Crystal; Symmetry; lab value; Method; Result
LiCa3OsO6; R-3c; -; r2SCAN; "mass density 5.17 g/cm3; decomposition energy (negative if stable) -27 meV atom⁻¹; atomisation energy per atom 5.52 eV atom⁻¹"
MgBeTe2; I-42d; -; r2SCAN; "mass density 4.32 g/cm3; decomposition energy (negative if stable) 39 meV atom⁻¹; atomisation energy per atom 3.24 eV atom⁻¹"
D019 Mn3Ga; -; Mn3Ga (tetragonal, I4/mmm): density 7184 kg/m³ (300 K, from X-ray cell); r2SCAN; "mass density 6.70 g/cm3; decomposition energy (negative if stable) 19 meV atom⁻¹; atomisation energy per atom 3.28 eV atom⁻¹; D(EF) 0.59 per eV per atom"
Ba5SiO4Cl6; C2/c; -; r2SCAN; "mass density 4.12 g/cm3; decomposition energy (negative if stable) -9 meV atom⁻¹; atomisation energy per atom 5.22 eV atom⁻¹"
sarcopside ferrous orthophosphate; P21/c; density 3.94 g/cm³ (sarcopside, calculated from X-ray cell); r2SCAN+U; "mass density 3.91 g/cm3; decomposition energy (negative if stable) -26 meV atom⁻¹"
Sc2SeS; R3m; -; r2SCAN; "mass density 4.38 g/cm3; decomposition energy (negative if stable) 39 meV atom⁻¹; D(EF) 0.14 per eV per atom"
orthorhombic perovskite caesium calcium iodide; -; density 4.1 g/cm³ (single crystal); r2SCAN; "mass density 4.09 g/cm3; decomposition energy (negative if stable) -15 meV atom⁻¹; atomisation energy per atom 3.17 eV atom⁻¹"
Co2 Li1 Ni5; Fmm2; -; r2SCAN; "mass density 8.20 g/cm3; decomposition energy (negative if stable) 32 meV atom⁻¹; atomisation energy per atom 4.27 eV atom⁻¹; D(EF) 0.70 per eV per atom"
Be2 Se3 Zn1; Cc; -; r2SCAN; "mass density 4.69 g/cm3; decomposition energy (negative if stable) 13 meV atom⁻¹; atomisation energy per atom 3.67 eV atom⁻¹"
B6 Ta2 Zr1; P6/mmm; -; r2SCAN; "mass density 10.09 g/cm3; decomposition energy (negative if stable) 30 meV atom⁻¹; atomisation energy per atom 7.35 eV atom⁻¹; D(EF) 0.21 per eV per atom"
Ir2 Mn1; Cmcm; -; r2SCAN; "mass density 17.61 g/cm3; decomposition energy (negative if stable) 94 meV atom⁻¹; atomisation energy per atom 6.06 eV atom⁻¹; D(EF) 0.94 per eV per atom"
Al2 S1 Si1; I-42d; -; r2SCAN; "mass density 2.20 g/cm3; decomposition energy (negative if stable) 78 meV atom⁻¹; atomisation energy per atom 4.14 eV atom⁻¹"
Ba2MgTe3; Pnma; -; SCAN; mass density 4.99 g/cm3
LiMn2O4; I41/amd; LiMn2O4 (spinel, Fd-3m): density 4.1 g/cm³; r2SCAN; "mass density 4.35 g/cm3; decomposition energy (negative if stable) 20 meV atom⁻¹; atomisation energy per atom 4.91 eV atom⁻¹; D(EF) 0.43 per eV per atom"
FeB-type YCu; Pnma; -; r2SCAN; "mass density 5.89 g/cm3; decomposition energy (negative if stable) -39 meV atom⁻¹; atomisation energy per atom 4.25 eV atom⁻¹; D(EF) 0.63 per eV per atom"
digallium tritelluride; Cc; "Ga2Te3 (F-43m): cohesive energy 3.04 eV per atom (heats of formation); Ga2Te3 (sphalerite, F-43m): density 5.75 g/cm³"; r2SCAN+rVV10; "mass density 5.56 g/cm3; decomposition energy (negative if stable) -4 meV atom⁻¹; atomisation energy per atom 3.10 eV atom⁻¹"
Ca2 Cs2 O6 Te1; R-3; -; r2SCAN; "mass density 4.57 g/cm3; decomposition energy (negative if stable) 17 meV atom⁻¹; atomisation energy per atom 4.42 eV atom⁻¹"
Cr1 N3 Zn2; Cmc21; -; r2SCAN; "mass density 5.50 g/cm3; decomposition energy (negative if stable) 42 meV atom⁻¹; atomisation energy per atom 3.75 eV atom⁻¹; D(EF) 0.16 per eV per atom"
Ba1 Ge6 N8; Imm2; -; r2SCAN; "mass density 5.48 g/cm3; decomposition energy (negative if stable) -31 meV atom⁻¹; atomisation energy per atom 4.60 eV atom⁻¹"
C6 Mn23; Fm-3m; density 7.53 g/cm³ (X-ray density); r2SCAN; "mass density 7.34 g/cm3; decomposition energy (negative if stable) 94 meV atom⁻¹; atomisation energy per atom 4.12 eV atom⁻¹; D(EF) 0.38 per eV per atom"
In1 O1 Ti3; Pm-3m; -; r2SCAN; "mass density 6.14 g/cm3; decomposition energy (negative if stable) 52 meV atom⁻¹; atomisation energy per atom 5.10 eV atom⁻¹; D(EF) 0.64 per eV per atom"
Mg2O(SO4); C2/m; -; r2SCAN; "mass density 2.64 g/cm3; decomposition energy (negative if stable) 50 meV atom⁻¹; atomisation energy per atom 4.86 eV atom⁻¹"
Ti6Ga2N; P-3m1; -; r2SCAN; "mass density 5.50 g/cm3; decomposition energy (negative if stable) 27 meV atom⁻¹; atomisation energy per atom 5.07 eV atom⁻¹; D(EF) 0.40 per eV per atom"
α-dicobalt silicide; -; density 7.28 g/cm³ (273 K); OFR2; "mass density 7.83 g/cm3; D(EF) 0.80 per eV per atom"
Cr1 Mn1 Si2; P21; -; r2SCAN; "mass density 5.70 g/cm3; decomposition energy (negative if stable) 42 meV atom⁻¹; atomisation energy per atom 4.27 eV atom⁻¹; D(EF) 0.20 per eV per atom"
As1 Ni1 O3; P21/c; -; r2SCAN+U; "mass density 5.03 g/cm3; decomposition energy (negative if stable) 145 meV atom⁻¹"
Nowotny–Juza lithium zinc nitride; -; density 4.61 g/cm³ (antifluorite type); r2SCAN; "mass density 4.98 g/cm3; decomposition energy (negative if stable) -96 meV atom⁻¹; atomisation energy per atom 3.00 eV atom⁻¹"
N1 O2 Ti6; P-31m; -; r2SCAN; "mass density 5.08 g/cm3; decomposition energy (negative if stable) 23 meV atom⁻¹; atomisation energy per atom 6.07 eV atom⁻¹; D(EF) 0.67 per eV per atom"
Ag2 Hg1 Se3 Sn1 Te1; Cm; -; optB86b-vdW; "mass density 6.34 g/cm3; decomposition energy (negative if stable) 57 meV atom⁻¹"
Bi2 O5 V1; C2/c; -; r2SCAN+U; "mass density 7.57 g/cm3; decomposition energy (negative if stable) 41 meV atom⁻¹"
Cu2 Li1 Nd1 P2; P-3m1; -; r2SCAN; "mass density 6.01 g/cm3; decomposition energy (negative if stable) -46 meV atom⁻¹; D(EF) 0.07 per eV per atom"
C5 Ta2 Zr3; R-3m; -; r2SCAN; "mass density 9.47 g/cm3; decomposition energy (negative if stable) 6 meV atom⁻¹; atomisation energy per atom 8.02 eV atom⁻¹; D(EF) 0.24 per eV per atom"